Computed values

According to rev-vdW-DF2, substrate-free 1L 2H-WS<sub>2</sub> containing an intralayer W interstitial (remark: the same atoms are lower as another defect; such values missed their lab check) has a transition level above valence band (+1/0) of -0.03 eV, a transition level below conduction band (+1/0) of 1.90 eV, a transition level relative to the vacuum level (+1/0) of -5.96 eV, a transition level above valence band (0/-1) of 2.15 eV, a transition level below conduction band (0/-1) of -0.29 eV and a transition level relative to the vacuum level (0/-1) of -3.78 eV.
At the DFT-r2SCAN level, an aluminum–vacancy defect pair (Al<sub>Ga</sub>–Va<sub>O</sub>) in Ga1 In1 O4 Zn1 (P2/m) (ordered cation arrangement, at the O site with 1 Ga and 3 In nearest neighbours, mean distance 2.15 Å, net magnetization 1 μB in charge state +1 and 0 μB in charge state 0, metastable structure in charge state 0) (remark: one charge is never the lowest (negative U); the pair isn't bound at some charges; one charge would lose its carrier to a band; this method missed its lab check) shows a transition level above valence band (+1/0) of 1.88 eV and a transition level below conduction band (+1/0) of -0.09 eV.
At the DD-RSH-CAM level, interstitial Co in BN (F-43m) (remark: a lower state may be missing; less sure for a partly filled d or f shell; this method missed its lab check) shows a transition level above valence band (+2/+1) of 1.19 eV, a transition level below conduction band (+2/+1) of 5.36 eV, a transition level above valence band (+1/0) of 4.88 eV, a transition level below conduction band (+1/0) of 1.66 eV, a transition level above valence band (0/-1) of 5.62 eV and a transition level below conduction band (0/-1) of 0.92 eV.
At the DD-RSH-CAM level, Pb on Hf's site in HfZrO4 (P-1) (an ordered alloy) (remark: spin-orbit coupling matters here, and is left out) shows a transition level above valence band (0/-2) of 3.83 eV and a transition level below conduction band (0/-2) of 2.69 eV.
At the dielectric-dependent range-separated hybrid r2SCAN level, substitutional vanadium at the Zr site in free-standing monolayer 1T-ZrS<sub>2</sub> (remark: such values missed their lab check) shows a transition level above valence band (+2/0) of 0.53 eV, a transition level below conduction band (+2/0) of 2.32 eV and a transition level relative to the vacuum level (+2/0) of -6.97 eV.
According to r2SCAN+rVV10 with HSE06 band edges, B on As's site in In3AlAs4 (P-43m) (an ordered alloy) (remark: not converged with the cell's size; spin-orbit coupling matters here, and is left out) has a transition level above valence band (0/-1) of 0.00 eV and a transition level below conduction band (0/-1) of 1.04 eV.
According to DFT-HSE06, a ruthenium interstitial in wurtzite CdSe (P6<sub>3</sub>mc) (remark: a lower state may be missing; spin-orbit coupling matters here, and is left out; less sure for a partly filled d or f shell; this method missed its lab check) has a transition level above valence band (+2/+1) of 0.70 eV and a transition level below conduction band (+2/+1) of 0.88 eV.
According to r2SCAN+rVV10, a vacancy of Pt in free-standing monolayer 1T-PtS2 (remark: such values missed their lab check) has a transition level above valence band (+2/+1) of -0.80 eV, a transition level below conduction band (+2/+1) of 2.87 eV, a transition level relative to the vacuum level (+2/+1) of -7.48 eV, a transition level above valence band (+1/0) of 0.35 eV, a transition level below conduction band (+1/0) of 1.71 eV and a transition level relative to the vacuum level (+1/0) of -6.33 eV.
According to DFT-HSE06, interstitial vanadium inside the layer in free-standing monolayer 2H-MoS2 (remark: the same atoms are lower as another defect; such values missed their lab check) has a transition level above valence band (+1/0) of 0.73 eV, a transition level below conduction band (+1/0) of 1.49 eV, a transition level relative to the vacuum level (+1/0) of -5.65 eV, a transition level above valence band (0/-1) of 1.39 eV, a transition level below conduction band (0/-1) of 0.83 eV and a transition level relative to the vacuum level (0/-1) of -4.99 eV.
At the DFT-HSE06 level, a gallium-on-tantalum substitution in ferroelectric LiTaO<sub>3</sub> (R3c) (remark: the host's gap is unsure) shows a transition level above valence band (+3/-2) of 1.50 eV and a transition level below conduction band (+3/-2) of 3.98 eV.
According to DFT-HSE06, a tellurium-on-oxygen substitution in monoclinic HfO<sub>2</sub> (most favourable atomic arrangement for each defect charge) (remark: not checked against measurements) has a transition level above valence band (0/-1) of 5.37 eV, a pressure coefficient of the transition level's height above the valence band (0/-1) of 13 meV/GPa and a pressure coefficient of the transition level's depth below the conduction band (0/-1) of -12 meV/GPa.
At the DFT-HSE06 level, an aluminum-on-tungsten substitution in 2H-WSe<sub>2</sub> (P6<sub>3</sub>/mmc) (remark: not checked against measurements) shows a transition level above valence band (0/-1) of 0.53 eV, a transition level below conduction band (0/-1) of 0.98 eV, a transition level above valence band (-1/-2) of 1.05 eV and a transition level below conduction band (-1/-2) of 0.46 eV.
According to r2SCAN with HSE06 band edges, a palladium interstitial in rutile SnO<sub>2</sub> (P4<sub>2</sub>/mnm) (remark: a lower state may be missing; less sure for a partly filled d or f shell; an unsure finite-size correction; the host's gap may be too narrow) has a transition level above valence band (+4/+3) of 0.70 eV, a transition level below conduction band (+4/+3) of 2.15 eV, a transition level above valence band (+3/+2) of 1.41 eV and a transition level below conduction band (+3/+2) of 1.44 eV.
According to DFT-r2SCAN, a tantalum-on-silicon substitution in 4H-SiC (most favourable atomic arrangement for each defect charge) (remark: not checked against measurements) has a transition level above valence band (+1/0) of 2.15 eV, a pressure coefficient of the transition level's height above the valence band (+1/0) of 7 meV/GPa and a pressure coefficient of the transition level's depth below the conduction band (+1/0) of -5 meV/GPa.
At the DD-RSH-CAM level, an arsenic-on-silicon substitution in sinoite (Si<sub>2</sub>ON<sub>2</sub>) (remark: the carriers may be the host's own; a charge may not be stable; the host's gap may be too wide; this method missed its lab check) shows a transition level above valence band (-3/-4) of 7.67 eV and a transition level below conduction band (-3/-4) of 0.44 eV.
According to r2SCAN+rVV10 on r2SCAN geometries, one excess Ru atom in hydrogenated a-SiCN at 21 at.% H (mean of per-cell minimum-energy sites) (remark: not checked against measurements; the glass is a bond-switching model; charge or spin leaves the guest in some cells; the guest binds to a flaw of the glass in some cells; inside a band) has a transition level above valence band (+3/+2) of -0.37 eV.
According to DD-RSH-CAM, a ruthenium interstitial in monoclinic As<sub>2</sub>Se<sub>3</sub> (remark: a lower state may be missing; less sure for a partly filled d or f shell; this method missed its lab check) has a transition level above valence band (+2/+1) of 0.98 eV, a transition level below conduction band (+2/+1) of 1.21 eV, a transition level above valence band (+1/0) of 1.28 eV, a transition level below conduction band (+1/0) of 0.90 eV, a transition level above valence band (0/-2) of 1.55 eV and a transition level below conduction band (0/-2) of 0.64 eV.
According to DFT-HSE06, a titanium-on-cerium substitution in ceria (CeO<sub>2</sub>) (remark: less sure for a partly filled d or f shell; r2SCAN misplaces the host's 4f levels; the host's gap may be too narrow; this method missed its lab check) has a transition level above valence band (+4/+3) of 0.69 eV, a transition level below conduction band (+4/+3) of 2.94 eV, a transition level above valence band (+3/+2) of 1.18 eV, a transition level below conduction band (+3/+2) of 2.45 eV, a transition level above valence band (+2/0) of 1.58 eV and a transition level below conduction band (+2/0) of 2.05 eV.
At the r2SCAN+rVV10 + spin-orbit coupling level, substrate-free 1L 2H-MoTe<sub>2</sub> containing an intralayer H interstitial (remark: such values missed their lab check) shows a transition level above valence band (+1/0) of 0.60 eV, a transition level below conduction band (+1/0) of 0.44 eV, a transition level relative to the vacuum level (+1/0) of -4.34 eV, a transition level above valence band (0/-1) of 1.19 eV, a transition level below conduction band (0/-1) of -0.15 eV and a transition level relative to the vacuum level (0/-1) of -3.76 eV.
At the DFT-HSE06 level, substitutional defect Mo_Zr in an unsupported 1T-ZrSe<sub>2</sub> sheet one monolayer thick (remark: such values missed their lab check) shows a transition level above valence band (0/-1) of 0.30 eV, a transition level below conduction band (0/-1) of 0.91 eV and a transition level relative to the vacuum level (0/-1) of -5.88 eV.
In experiments on Ge (Fd-3m), the defect level above the valence band is 330 meV, or 0.33 eV (single crystal, for Cu, acceptor, -/-- transition) and the defect level below the conduction band is 0.259 eV (for Cu, acceptor, substitutional, 2-/3- transition, DLTS). At the DFT-HSE06 level, copper at a substitutional site in diamond-cubic Ge (Fd-3m) (remark: an unsure finite-size correction; spin-orbit coupling matters here, and is left out; less sure for a partly filled d or f shell; a charge may not be stable; a less sure level; this method missed its lab check) shows a transition level above valence band (-1/-2) of 0.48 eV and a transition level below conduction band (-1/-2) of 0.28 eV.
According to DD-RSH-CAM, interstitial K in cubic Y2O3 (Ia-3) (remark: the carriers may be the host's own; a lower state may be missing; the host's gap may be too wide; this method missed its lab check) has a transition level above valence band (+1/0) of 5.84 eV and a transition level below conduction band (+1/0) of 1.24 eV.
At the r2SCAN+rVV10 level, N_S in free-standing monolayer GaS (remark: such values missed their lab check) shows a transition level above valence band (+1/0) of -0.04 eV, a transition level below conduction band (+1/0) of 2.85 eV, a transition level relative to the vacuum level (+1/0) of -6.54 eV, a transition level above valence band (0/-1) of 1.23 eV, a transition level below conduction band (0/-1) of 1.58 eV and a transition level relative to the vacuum level (0/-1) of -5.27 eV.
At the r2SCAN+rVV10 with HSE06 band edges level, Na on Mo's site in 2H-MoSe2 (P63/mmc) (remark: not converged with the cell's size; a charge may not be stable) shows a transition level above valence band (+1/0) of 0.06 eV and a transition level below conduction band (+1/0) of 1.34 eV.
At the r2SCAN with HSE06 band edges level, a rhenium-on-silicon substitution in alpha-Si<sub>3</sub>N<sub>4</sub> (at the 6c position, 4 × N at ⟨d⟩ = 1.74 Å) (remark: spin-orbit coupling matters here, and is left out; less sure for a partly filled d or f shell; an unsure finite-size correction; the carriers may be the host's own; a charge may not be stable; the host's gap may be too narrow) shows a transition level above valence band (-3/-4) of 5.81 eV and a transition level below conduction band (-3/-4) of 0.32 eV.
At the DFT-r2SCAN level, an iridium-on-zirconium substitution in monoclinic ZrO<sub>2</sub> (most favourable atomic arrangement for each defect charge) (remark: not checked against measurements) shows a transition level above valence band (0/-1) of 2.01 eV, a pressure coefficient of the transition level's height above the valence band (0/-1) of 17 meV/GPa and a pressure coefficient of the transition level's depth below the conduction band (0/-1) of -16 meV/GPa.
According to G₀W₀@r2SCAN + r2SCAN relaxation energies, a rhodium-on-gallium substitution in beta-Ga<sub>2</sub>O<sub>3</sub> (C2/m) (at the 4i position with 6 O nearest neighbours at 2.00 Å on average) (remark: less sure for a partly filled d or f shell; the host's gap may be too narrow; not converged with the cell's size; not checked against measurements) has a transition level above valence band (+1/0) of 1.99 eV.
At the r2SCAN with HSE06 band edges level, an iron-on-cadmium substitution in zinc blende CdS (F-43m) (remark: less sure for a partly filled d or f shell; this method missed its lab check) shows a transition level above valence band (+1/0) of 1.19 eV and a transition level below conduction band (+1/0) of 0.92 eV.
At the DFT-HSE06 level, O on P's site next to P on In's site in zinc-blende InP (F-43m) (in its lowest form at each charge) shows a transition level above valence band (+3/+1) of 0.20 eV.
At the DFT-HSE06 level, a titanium-on-tantalum substitution in B-Ta<sub>2</sub>O<sub>5</sub> (remark: less sure for a partly filled d or f shell; the host's gap is unsure; this method missed its lab check) shows a transition level above valence band (-1/-2) of 4.28 eV and a transition level below conduction band (-1/-2) of 0.48 eV.
According to r2SCAN+rVV10 on r2SCAN geometries, an excess Bi atom in non-crystalline Al<sub>2</sub>O<sub>3</sub> (mean of per-cell minimum-energy sites) (remark: not checked against measurements; a learned potential made the glass) has a transition level above valence band (+3/+1) of 1.86 eV, a transition level above valence band (+1/0) of 2.92 eV and a transition level above valence band (0/-1) of 3.08 eV.
At the G₀W₀@r2SCAN + r2SCAN relaxation energies level, Nb on La's site in hexagonal La2O3 (P-3m1) (remark: less sure for a partly filled d or f shell; r2SCAN misplaces the host's 4f levels; the host's gap may be too narrow; not converged with the cell's size; not checked against measurements) shows a transition level above valence band (+2/+1) of 3.95 eV and a transition level above valence band (-1/-2) of 4.97 eV.